{"formula": "SiO2 glass", "case": "one NH3 molecule, at one cell's bottleneck, in a ring of 11 Si and 11 O atoms, centred 2.2 Å from the nearest atom of the undisturbed glass, closest contact H to O 2.10 Å", "xc": "transition-state theory on r2SCAN+rVV10", "remark": "not checked against measurements; a learned potential made the glass; a lower path may be missing; uncertain by an order of magnitude or more; a real film may be far more permeable", "log₁₀[P/(mol m⁻¹ s⁻¹ Pa⁻¹)] (that cell, dilute gas, 200 °C)": -20.7, "log₁₀[P/(mol m⁻¹ s⁻¹ Pa⁻¹)] (that cell, dilute gas, 400 °C)": -18.9, "log₁₀[P/(mol m⁻¹ s⁻¹ Pa⁻¹)] (that cell, dilute gas, 900 °C)": -17.0}
{"formula": "clean W(110) + 7.1 H/nm²", "case": "recoil ejection of WH from the surface, kick along the outward normal to the group WH as a whole with ligands that it shared with its neighbours, which has 10 W-W, 2 W-H and 2 H-W bonds to the surface and whose W lies 1.07 Å below the highest atom, 0.85 nm² cell at 0 K, one trajectory after a recoil of 11.43 eV, the departing fragment being the kicked atoms with any ligands that hung on them, less any that have broken away", "xc": "r2SCAN molecular dynamics", "rise of the departing fragment at a time of 167.08 fs [Å]": 3.51, "rise of the departing fragment at a time of 215.22 fs [Å]": 4.00, "rise of the departing fragment at a time of 267.94 fs [Å]": 4.51}
{"formula": "amorphous Ga-Zn-O with Ga:Zn = 2:1", "case": "Ga atom (bonded to 4 O; 3.54 Å from the defect) at an O vacancy (charge +2; the missing O was bonded to 3 Ga; nearest metals Ga at 2.5 Å, Ga at 3.3 Å, Zn at 3.3 Å, Zn at 3.4 Å and Ga at 3.5 Å)", "xc": "HSE06 on r2SCAN geometries", "remark": "such values missed their lab check; a learned potential made the glass; includes a lasting rearrangement of the glass", "C_Q(⁷¹Ga) [MHz]": -20.9}
{"formula": "a-In–Ga–Zn–O with cation ratio In:Ga:Zn = 2:1:2", "case": "O atom (bonded to 1 In and 3 Zn; 3.35 Å from the defect) at interstitial H (charge +1; as a hydroxyl; nearest metals Zn at 2.5 Å, In at 2.6 Å, In at 2.7 Å, Zn at 2.9 Å and In at 3.1 Å)", "xc": "r²SCAN", "remark": "such values missed their lab check; a learned potential made the glass", "C_Q (e²qQ/h) of ¹⁷O [MHz]": -3.37, "η (EFG)": 0.63}
{"formula": "orthorhombic Co2Si", "sg": "#62", "case": "O atoms randomly occupying interstitial sites, 12.0 per 100 lattice sites, begun with parallel moments", "xc": "GGA-PBEsol", "shortest O–O distance [Å]": 3.51, "smallest separation between any oxygen atom and its nearest silicon neighbour [Å]": 1.75, "smallest separation between any oxygen atom and its nearest cobalt neighbour [Å]": 1.97, "shortest Si–Si distance [Å]": 2.86, "smallest separation between any silicon atom and its nearest cobalt neighbour [Å]": 2.15, "shortest Co–Co distance [Å]": 2.36}
{"formula": "the aqueous cleavage of the Sc-N bond of Sc(OH)F(H2O)-NHSc(OH)2(H2O) (a cluster model of ScN) by water", "case": "3 further explicit waters, in pure water, hydrolysis", "xc": "PBE0-D3(BJ)/SMD//B3LYP-D4", "remark": "this method missed its lab check; includes the metal's uptake of water; the metal may hold too few waters; forms with a further bridge, which can be much lower, were left out", "complexation free energy at 25 °C (reactant complex minus separated reactants) [kJ mol⁻¹]": -52.5, "ΔGTS (relative to separated reactants, Sc-N breaking, H transfer, T = 25 °C) [kJ mol⁻¹]": -5.4, "free energy of the product complex with respect to the isolated reactants at 25 °C [kJ mol⁻¹]": -119.0}
{"formula": "α-Si3N4", "sg": "#159", "case": "Er-on-Si substitution (ErSi), on the 6c site with 4 N neighbours at a mean 1.74 Å", "xc": "r2SCAN with HSE06 band edges", "remark": "a charge may not be stable; the host's gap may be too narrow; the carriers may be the host's own; this method missed its lab check; 4f levels left out", "(1−/0) defect level above the top of the valence band [eV]": 1.51, "(1−/0) defect level below the bottom of the conduction band [eV]": 4.62}
{"formula": "gas-phase abstraction Mo((CH3)3CN)2(N(CH3)2)2 + CH3 → Mo(CH3C(CH2)(CH3)N)((CH3)3CN)(N(CH3)2)2 + CH4", "xc": "PBE0-D3(BJ)//ωB97X-D3(BJ)", "remark": "the same calculation in ωB97M-V missed its lab check on activation energies", "H(TS) − H(separated reactants) at 298 K on the doublet (S = 1/2) surface [kJ mol⁻¹]": 34.3}
{"formula": "Si2N2O", "sg": "Cmc21", "case": "Al on Si's site next to Al on Si's site, charge +1, spin 3/2, about C1 symmetry", "xc": "r2SCAN on HSE06 geometries", "combined contribution of all aluminum atoms to the net spin magnetisation [electrons]": -0.01, "combined contribution of all nitrogen atoms to the net spin magnetisation [electrons]": 2.76, "combined contribution of all oxygen atoms to the net spin magnetisation [electrons]": 0.29, "combined contribution of all silicon atoms to the net spin magnetisation [electrons]": -0.03}
{"formula": "N2H4* → 2 NH2* step on Mo(110) bearing an adlayer of 2.9 (CH3)3CN/nm²", "case": "1.75 nm² cell", "xc": "r2SCAN+rVV10//rev-vdW-DF2", "remark": "not checked against measurements", "ΔE_rxn (species adsorbed separately) [eV]": -2.96}
{"formula": "α-Al2O3", "sg": "R-3c", "case": "Mn on Al's site, charge +1, spin 3/2, about C3 symmetry, nucleus: Al with 6 O at 1.84 to 1.99 Å, 2.82 Å from the atom with the most spin, mean of 3 alike", "xc": "PBEsol on HSE06 geometries", "remark": "the isotropic part lacks core polarization", "isotropic ²⁷Al HFCC [MHz]": 5.43, "b(²⁷Al) = (A∥ − A_iso)/2 [MHz]": 1.06}
{"formula": "interstitial La in Si-rich a-SiN:H (13 at.% H)", "case": "charge +1, mean over cells' lowest sites", "xc": "r²SCAN", "remark": "the glass is a bond-switching model", "N↑ − N↓ [μB]": 0.0}
{"formula": "the reaction Al(CH3)3* → Al(CH3)2* + CH3* on Al-terminated γ-TiAl(110) precovered with 6.6 I per nm²", "case": "1.37 nm² cell", "xc": "harmonic transition-state theory on r2SCAN+rVV10//rev-vdW-DF2", "remark": "the same calculation in rev-vdW-DF2 missed its lab check on clean surfaces' barriers; the saddle has no imaginary mode on a rigid slab; the surface itself rearranges; the layer rearranges into a higher form than its reference, and a lower one may exist; may include a further rebuilding of the surface; getting through the layer probably has a higher barrier; the slab's lower magnetic state isn't used; may be too fast, as any rise to the separated fragments isn't counted", "log10(sr) at 300 °C, with sr the reactive sticking coefficient without blocking by the layer": -16.2}
{"formula": "monoclinic B4C", "sg": "#8", "case": "Ag interstitial (Ag_i)", "xc": "r2SCAN with HSE06 band edges", "remark": "a lower state may be missing", "ZPL position for hole capture by a center of charge -1 [eV]": 2.26, "lattice reorganization energy λ (h⁺ capture, initial q = -1) [eV]": 0.60, "emission FWHM at 300 K for hole capture in charge state -1 [eV]": 0.50}
{"formula": "hexagonal VSi2", "sg": "#180", "case": "C interstitial (C_i)", "xc": "r²SCAN", "remark": "not checked against measurements", "formation energy relative to the most stable C site in the extreme Si-rich limit, where a native defect has zero formation energy [eV]": 0.92}
{"formula": "clean (100) facet of MgO", "case": "ordered monolayer of the sulfonic acid C10H5F17O3S (R-SO3H → RSO3* + H*, R = 1H,1H,2H,2H-perfluorodecyl, H* on a surface anion), 3.25 molecules per nm², 2 per cell", "xc": "optB88-vdW on rev-vdW-DF2 geometries", "remark": "not checked against measurements", "reaction energy per molecule relative to the uncoated surface and gas-phase molecules (negative = favorable) [eV]": -3.30}
{"formula": "(001)-oriented polar orthorhombic Hf0.5Zr0.5O2 (space group Pca2_1) between short-circuited titanium-terminated TiN(111) electrodes", "case": "8 cation planes thick, ordered alloy, rock-salt TiN strained to fit the film, abrupt single-domain model, polarization counted from cubic fluorite, with 1/2 H added for each outermost cation at its top interface, polarized toward the top interface", "xc": "LDA on r2SCAN+rVV10 geometries", "remark": "the same calculation in HSE06 missed its lab check", "conduction-band offset from the electrode Fermi level (P away from the interface) [eV]": 0.79, "electron barrier Φe at the interface with positive bound polarization charge [eV]": 1.24, "hole Schottky barrier height with polarization pointing away from the interface [eV]": 3.21, "hole Schottky barrier height with polarization pointing toward the interface [eV]": 2.77}
{"formula": "MoO2Br2(a) → MoOBr2(a) + O(a) on Si-terminated t-MoSi2(112) predosed to a coverage of 19.4 Mo atoms/nm²", "case": "1.24 nm² cell", "xc": "optB88-vdW//rev-vdW-DF2", "remark": "the same calculation in rev-vdW-DF2 missed its lab check on clean surfaces' barriers; the barrier may be far too high, as the path may not begin at the reactant's lowest pose; the clean surface's value is doubtful", "coverage-induced shift of the transition-state energy from its clean-surface value, both relative to the gas phase [eV]": -3.73}
{"formula": "tetragonal CuAl2", "sg": "#140", "case": "freestanding 1.12 nm (101) film, 18 atomic layers, both faces Al-terminated and cut 0.34 Å above the next Cu layer, with 4.3 F atoms/nm² adsorbed in an ordered layer on the top face", "xc": "PBEsol on rescaled r2SCAN geometries", "density of states at the Fermi energy per conductor atom [states/(eV atom)]": 0.321}
{"formula": "diamond-cubic Ge", "sg": "Fd-3m", "case": "interstitial Fe, at the measured lattice, charge +1, spin 3/2, about C3v symmetry, nucleus: Ge with 4 Ge at 2.43 to 2.49 Å and 1 Fe at 2.57 Å, 2.57 Å from the atom with the most spin", "xc": "HSE", "remark": "the isotropic part lacks core polarization", "isotropic hyperfine coupling A_iso of the ⁷³Ge nucleus [MHz]": 0.97, "⁷³Ge axial hyperfine parameter b (defined by A∥ = a + 2b) [MHz]": 0.43}
{"formula": "β-ZrF4(-111)", "case": "ligand transfer F* + SnCl4 → Cl* + SnFCl3, which hands Cl to a top Zr atom (originally bonded to 6 F), 1.80 nm² cell", "xc": "r2SCAN+rVV10", "remark": "the saddle may be that of another motion", "chlorine-zirconium distance in the transition-state geometry, for the bond that forms [Å]": 2.38, "tin-fluorine distance in the transition-state geometry, for the bond that forms [Å]": 1.97, "Sn-Cl separation at the saddle point (bond broken in the reaction) [Å]": 3.70, "F-Zr separation at the saddle point (bond broken in the reaction) [Å]": 2.29, "lower bound for the TS imaginary mode (magnitude) [1/cm]": 13}
{"formula": "B interstitial at the Σ3(112)[1-10] symmetric tilt boundary in CaF2-type CoSi2", "case": "one solute atom per 1.04 nm²", "xc": "GGA-PBEsol", "remark": "not checked against measurements; it's nearly two separate defects in one place; the fracture surfaces are metastable", "change in ideal work of separation per segregant atom, Rice-Wang thermodynamic model, segregant remaining at its as-fractured site (negative if embrittling) [eV]": 0.63}
{"formula": "the reaction SiH3Cl* → SiH2Cl* + H* on Si-terminated TaSi2(10-12) precovered with 3.9 N(CH3)2 per nm²", "case": "1.53 nm² cell", "xc": "harmonic transition-state theory on optB88-vdW//rev-vdW-DF2", "remark": "the same calculation in rev-vdW-DF2 missed its lab check on clean surfaces' barriers; the surface itself rearranges; the layer rearranges into a higher form than its reference, and a lower one may exist; the saddle has no imaginary mode on a rigid slab", "log10 of the reverse rate coefficient in s⁻¹ per surface site at 300 °C, for unit coverages of the reacting species": 7.1}
{"formula": "cubic Au", "sg": "#225", "case": "He interstitial at the 1/2⟨110⟩ edge dislocation, Burgers vector 1/2⟨110⟩, line along ⟨112⟩, glide plane (111), one defect per 10.0 Å of line", "xc": "r2SCAN on PBEsol geometries", "remark": "this method missed its lab check in other metals", "binding energy to the dislocation (positive = attractive) [eV]": 1.21}
{"formula": "HfF4(100) surface", "case": "ligand transfer F* + Sn(CH3)4 → CH3* + SnF(CH3)3, which hands CH3 to a top Hf atom (originally bonded to 6 F), 1.52 nm² cell", "xc": "HSE06-D3(BJ)//r2SCAN+rVV10", "remark": "not checked against measurements", "energy of the most strongly bound state found relative to the separated reactants [eV]": -0.75, "ΔE_rxn from the most strongly bound state found to the separated products [eV]": 1.91}
{"formula": "an extra He atom in amorphous Ti37Al27C36", "case": "in one cell, at the most stable site, with nearby atoms Al 1.98, C 2.38, Ti 3.09 Å away, without zero-point energy", "xc": "RPBE on rescaled r2SCAN geometries", "remark": "not checked against measurements; a learned potential made the glass", "minimum solution energy per He atom, referenced to gaseous He [eV]": 1.40}
{"formula": "hexagonal La2O3", "sg": "#164", "case": "Sc-on-La substitution (ScLa), charge -1, spin 1/2, about Cs symmetry, nucleus: La with 7 O at 2.36 to 2.87 Å, 3.8 Å from the atom with the most spin, mean of 2 alike", "xc": "HSE", "remark": "hardly checked against measurements for such a metal; the cell is far too small for this state; the orbital term is left out, and may be large; the isotropic part lacks core polarization", "¹³⁹La isotropic hyperfine coupling constant [MHz]": -8.34, "axial component T of the ¹³⁹La A-tensor (A∥ = a_iso + 2T) [MHz]": 3.36}
{"formula": "a-In–Ga–Zn–O with cation ratio In:Ga:Zn = 5:1:6", "case": "O atom (bonded to 1 Ga and 3 Zn at 1.89 to 2.12 Å), defect-free, quenched sample 6", "xc": "HSE06 on r2SCAN geometries", "remark": "such values missed their lab check; a learned potential made the glass", "C_Q (e²qQ/h) of ¹⁷O [MHz]": -2.32}
{"formula": "amorphous In-Ga-O with In:Ga = 2:1", "case": "O atom (bonded to 2 In and 1 Ga; 3.52 Å from the defect) at an O vacancy holding one H (charge +1; as H on metal; the missing O was bonded to 4 In; nearest metals In at 2.1 Å, In at 2.1 Å, In at 2.4 Å, In at 2.5 Å and Ga at 3.4 Å)", "xc": "r²SCAN", "remark": "not checked against measurements; a learned potential made the glass; without the cell's charged background, about 0.2 eV higher per unit of positive charge; with the core hole its sign may differ", "ΔEB(O 1s, initial state) with respect to the pristine-film O average [eV]": -0.18, "ΔEB(O 1s, initial state) with respect to the same site in the defect-free cell [eV]": 0.10}
{"formula": "monoclinic HfO2", "sg": "#14", "case": "complex of an Y-on-Hf substitution and a W-on-Hf substitution (YHf–WHf), charge 0, spin 1/2, about C1 symmetry, nucleus: Hf with 7 O at 2.04 to 2.23 Å, 3.4 Å from the atom with the most spin", "xc": "HSE", "remark": "hardly checked against measurements for such a metal; the isotropic part lacks core polarization", "A_iso(¹⁷⁷Hf) [MHz]": 26.8, "axial part (A∥ − A_iso)/2 of the ¹⁷⁷Hf hyperfine tensor [MHz]": 0.96}
{"formula": "amorphous In-Zn oxide (In:Zn = 1:3)", "case": "Zn atom (bonded to 4 O and 1 H; to 4 O without the defect; 1.97 Å from the defect) at an O vacancy holding one H (charge +1; as H on metal; the missing O was bonded to 4 Zn; nearest metals Zn at 1.9 Å, Zn at 2.0 Å, Zn at 2.0 Å, Zn at 3.0 Å and Zn at 3.5 Å)", "xc": "LAK on r2SCAN geometries", "remark": "such values missed their lab check; a learned potential made the glass", "C_Q(⁶⁷Zn) [MHz]": 11.0}
{"formula": "monoclinic (P21/c) Hf0.5Zr0.5O2 with Ge on 6.25% of the cation sites and Ce on 6.25% of the cation sites", "case": "stress-free, one quasi-random Hf14Zr14Ge2Ce2O64 cell", "xc": "r²SCAN", "average clamped static dielectric constant": 20.1, "lowest principal static dielectric constant at constant strain": 17.2, "median principal value of the static relative permittivity tensor, constant strain": 20.3, "maximum principal static dielectric constant, strain-clamped": 23.0}